tetragonal TlRaAlF6 (space group P4/nmm); HSE06; calculated least direct gap 6.44 eV